Simulation summary

| compound | system | functional | remark | result |
|---|---|---|---|---|
| gas-phase silylation reaction RhCl(PF3)2 + SiH4 → Rh(SiH3)(PF3)2 + HCl | - | ωB97M-V//ωB97X-D3(BJ) | - | Eckart tunneling factor at the highest transition state (100 °C) 1; Eckart tunneling factor at the highest transition state (200 °C) 1; Eckart tunneling factor at the highest transition state (300 °C) 1; Eckart tunneling factor at the highest transition state (400 °C) 1 |
| ferroelectric orthorhombic hafnia | C<sub>O</sub>–V<sub>O</sub> center, charge -1, spin 1/2, on the O site with 3 Hf at a mean 2.10 Å and the O site with 4 Hf at a mean 2.18 Å, about C1 symmetry, nucleus: Hf with 6 O at 2.09 to 2.29 Å and 1 C at 2.13 Å, 6.33 Å from the atom with the most spin | PBEsol on HSE06 geometries | hardly checked against measurements for such a metal; this charge is never the stable one; the electron may be partly the host's own; the orbital term is left out, and may be large; the isotropic part lacks core polarization | isotropic ¹⁷⁷Hf hyperfine coupling a 44.4 MHz; axial ¹⁷⁷Hf hyperfine coupling b (A∥ = a + 2b) 1.52 MHz |
| amorphous In-Ga-Zn oxide (In:Ga:Zn = 10:1:1) | O atom (bonded to 3 In and 1 Zn; 3.50 Å from the defect) at interstitial H (charge -1; as a hydroxyl; nearest metals In at 2.6 Å, In at 2.6 Å, In at 2.6 Å, In at 2.7 Å and In at 3.4 Å) | HSE06 on r2SCAN geometries | such values missed their lab check; a learned potential made the glass; it may ionize in a larger cell; metals trap two of the electrons, and in HSE06 such forms are almost never as stable as charge +1 | quadrupole coupling C_Q of ¹⁷O 2.01 MHz |
| hydroxylated (0001) slab of wurtzite ZnO (bridging OH: 5.6 nm⁻²) | surface O atom (bonded to 4 Zn; 2.1 Å below the surface's top heavy atom; one of 6 alike) | HSE06 ΔSCF on r2SCAN+rVV10 geometries | the slab has an unscreened polarization field; the slab's own field lowers the top's lines by roughly 0.2 eV against the substrate's | core-level O 1s binding-energy shift (relative to the substrate's own line) -0.19 eV |
| single B-for-Ru substitution in the terminating Al/Ru plane of RuAl(110) | B shifts off the site during geometry optimization | r2SCAN+rVV10 on rescaled rev-vdW-DF2 geometries | the same calculation in rev-vdW-DF2 missed its lab check on pure metals; the slab may have a lower magnetic state | substitution energy (B taken from gaseous BH3 minus 3/2 H2, Ru returned to solid Ru) -0.17 eV; segregation energy (from the like site 4.2 Å deep, negative if this site is favored) -1.50 eV |
| the reaction Ti(CH3CH(CH3)O)2* + H* → Ti(CH3CH(CH3)O)* + CH3CH(CH3)OH* on Al-terminated γ-TiAl(110) | - | harmonic transition-state theory on rev-vdW-DF2 | this method missed its lab check on barriers; the saddle is only one stage's, and another may be higher; DFT didn't follow the whole path | log10 of the forward rate constant in s⁻¹ (200 °C, per site at unit coverages) -12.9; log10 of the forward rate constant in s⁻¹ (300 °C, per site at unit coverages) -8.2; log10 of the forward rate constant in s⁻¹ (400 °C, per site at unit coverages) -5.0; log10 of the backward rate constant in s⁻¹ (300 °C, per site at unit coverages) 9.7 |
| reaction Ru(cyclo[CH2CHCHCHCHCH])(cymene)* → Ru(cymene)* + cyclo[CH2CHCHCHCHCH]* on Ru(10-15) | cymene: p-cymene | harmonic transition-state theory on RPBE//rev-vdW-DF2 | - | log10 of the forward rate constant in s⁻¹ (200 °C) 10.4; log10 of the forward rate constant in s⁻¹ (300 °C) 10.8; log10 of the forward rate constant in s⁻¹ (400 °C) 11.2; log10 of the backward rate constant in s⁻¹ (300 °C, per site at unit coverages) 4.0 |
| the reaction CoO(Cp)* → Co(Cp)* + O* on Co(0001) | - | rev-vdW-DF2 | this method missed its lab check; the barrier may be too low, as DFT didn't follow the whole path; the barrier may be far too high, as the path may not begin at the reactant's lowest pose | activation barrier from the adsorbed reactant 0.75 eV |